- IrPd$_{5}$GeSi$_{2}$ in #38: PET-OMat-S (machine-learned potential) bulk modulus B$_{0}$ 168 GPa
- Ti$_{3}$PdGe$_{2}$Si$_{2}$ in #6: MACE-MPA-0 (machine-learned potential) bulk modulus B$_{0}$ 104 GPa
- RuCoNi in C2/m: MACE-MPA-0 (machine-learned potential) bulk modulus B$_{0}$ 228 GPa
- La2FeNiGa4 in Amm2: PET-OMat-S (machine-learned potential) bulk modulus B$_{0}$ 74 GPa
- TaNb3P4 in C2/m: PET-OMat-S (machine-learned potential) bulk modulus B$_{0}$ 166 GPa
- SnRuSr$_{2}$O$_{6}$ in #225: MACE-MPA-0 (machine-learned potential) bulk modulus B$_{0}$ 145 GPa
- CoFe$_{7}$ in #71: MEAM (force field) bulk modulus B$_{0}$ 185 GPa
- PbLiP in #131: GGA-PBEsol bulk modulus B$_{0}$ 39 GPa
- BiSrCa in #44: PET-MAD-S 1.6 (machine-learned potential) bulk modulus B$_{0}$ 29 GPa
- InAuYMg in #216: PET-OMat-S (machine-learned potential) bulk modulus B$_{0}$ 66 GPa
- indium monosulfide (InS) in #58: MACE-MPA-0 (machine-learned potential) (remark: doubtful: it relaxed to a cell whose proportions differ from the given one's by over 8%) bulk modulus B$_{0}$ 30 GPa
- SnSTe in F-43m, on the lattice of MoSTe: GGA-PBEsol bulk modulus B$_{0}$ 107 GPa